Calculated properties

| Formula | Space group | Case | Method | Remark | Substitution energy [eV] |
|---|---|---|---|---|---|
| Nb3Se4 | P63/m | Te substituting for Se (6-fold site), 1 in 24 | HSE06 | - | 1.14 |
| rhombohedral CaAu₂Al | R-3m, rhombohedral | point defect Mg_Ca, 1 out of 8 | HSE06 | - | 1.21 |
| AgTaF6 | P42/mcm | Br substituting for F (site 1 of 2), 1 in 24 | r2SCAN | - | 2.75 |
| tetragonal YRh₄Ge₂ | P4₂/mnm, tetragonal | point defect Pt_Rh, 1 out of 16 | PBEsol | - | -0.20 |
| monoclinic Sn₃Si₅ | Pm, monoclinic | point defect Al_Sn (site 1 of 3), 1 out of 12 | r2SCAN | doubtful: it includes the strain energy of another functional's geometry | 0.15 |
| NbReS4 | P-1 | V substituting for Nb, 1 in 6 | rVV10 | doubtful: the cells may differ in a second way, such as a distortion that only some of them made, so their differences needn't come from the stated change | 0.41 |
| CrB-type YSi | - | point defect Zr_Y, 1 out of 16 | HSE06 | - | 0.21 |
| monoclinic YCo₃O₆ | C2/m, monoclinic | point defect Ir_Co (site 1 of 2), 1 out of 9 | r2SCAN+rVV10 | - | 2.50 |